Simulation summary

1. ordered In$_{0.5}$Ga$_{0.5}$P (space group No. 160): HSE06 hybrid DFT formation energy from the elements -0.39 eV atom⁻¹
2. BiO$_{12}$TbV$_2$W$_2$ (space group No. 7): r²SCAN+U formation energy from the elements -2.50 eV atom⁻¹
3. OsGa2 (space group I4/mmm): r2SCAN meta-GGA formation energy from the elements -0.17 eV atom⁻¹
4. NiO$_6$Pt$_2$ (space group No. 15): r²SCAN+U formation energy from the elements -0.66 eV atom⁻¹
5. Be$_3$Co$_4$Si (space group No. 229): r2SCAN meta-GGA formation energy from the elements -0.36 eV atom⁻¹
6. Cu3Sn (space group Pm-3m): r²SCAN+rVV10 formation energy from the elements 0.05 eV atom⁻¹; vs experimental value: Cu3Sn (orthorhombic Cu3Ti type, Pmmn): formation enthalpy = -32.8 kJ/mol
7. AgCu$_2$In$_3$Mg$_8$ (space group No. 123): r2SCAN meta-GGA formation energy from the elements -0.10 eV atom⁻¹
8. AuSi$_3$Sr$_2$ (space group No. 70): r2SCAN meta-GGA formation energy from the elements -0.69 eV atom⁻¹
9. lead(II) zirconate (space group No. 38): r²SCANh formation energy from the elements -2.71 eV atom⁻¹
10. GeSiW (space group No. 129): DFT (PBEsol) formation energy from the elements -0.25 eV atom⁻¹
11. NbSiZn (space group No. 63): r²SCAN+D4 formation energy from the elements -0.30 eV atom⁻¹
12. Be$_2$GaLiSe$_4$ (space group No. 82): r²SCAN+rVV10 formation energy from the elements -0.96 eV atom⁻¹
13. Cr$_2$O$_4$Sn (space group No. 166): r²SCAN+U formation energy from the elements -1.93 eV atom⁻¹
14. ScIn(BO3)2 (space group R-3): r2SCAN meta-GGA formation energy from the elements -2.78 eV atom⁻¹
15. Pt3HfO8 (space group P2/m): HSE06 hybrid DFT formation energy from the elements -1.23 eV atom⁻¹
16. ordered Ga$_{0.75}$Al$_{0.25}$N (space group No. 8): r2SCAN meta-GGA formation energy from the elements -0.89 eV atom⁻¹
17. ReOs2Al3Ge2 (space group P4mm): r2SCAN meta-GGA formation energy from the elements -0.34 eV atom⁻¹
18. ordered ScIn$_{1.5}$Al$_{1.5}$S$_6$ (space group No. 149): r2SCAN meta-GGA formation energy from the elements -1.23 eV atom⁻¹
19. (NH4)3Pb3BiTe4F4 (space group P3m1): optB86b-vdW formation energy from the elements -0.82 eV atom⁻¹
20. Nb4NiP (space group P4/mcc): r²SCAN+rVV10 formation energy from the elements -0.51 eV atom⁻¹
21. ordered Mg$_{0.625}$Zn$_{0.375}$Se$_2$ (space group No. 148): r2SCAN meta-GGA formation energy from the elements -0.78 eV atom⁻¹
22. ordered CsCdIn$_{0.5}$Al$_{0.5}$Te$_3$ (space group No. 15): HSE06 hybrid DFT formation energy from the elements -0.82 eV atom⁻¹
23. InSe$_6$Ta$_3$ (space group No. 189): DFT (PBEsol) formation energy from the elements -0.79 eV atom⁻¹
24. AlTc$_3$W$_2$ (space group No. 123): r2SCAN meta-GGA formation energy from the elements -0.27 eV atom⁻¹